* wurtzite gallium(III) nitride, Fe_Ga-As_N pair, charge -1, spin 2, about C1 symmetry, nucleus: Ga with 4 N at 1.90 to 1.96 Å, 3.23 Å from the atom with the most spin: r2SCAN on HSE06 geometries e²qQ/h for ⁶⁹Ga -12.4 MHz, site spin magnetisation (Voronoi-cell integration) 0.008 electrons
* amorphous gallium zinc oxide with an atomic Ga:Zn ratio of 5:1, O vacancy (charge +1; the missing O was bonded to 3 Ga; nearest metals Ga at 1.5 Å, Ga at 1.7 Å, Ga at 3.0 Å, Ga at 3.2 Å and Ga at 3.6 Å): HSE06 on r2SCAN geometries (remark: not checked against measurements; a learned potential made the glass; this form is never the stable one in HSE06) standard deviation of the full EPR spectrum due to In, Ga and H hyperfine splittings 52.6 mT, standard deviation of the complete electron paramagnetic resonance line shape from hyperfine coupling to all indium, gallium and hydrogen nuclei but the single largest contributor 30.6 mT, spin participation number divided by the number of atoms in the cell (N ≈ 170) 0.042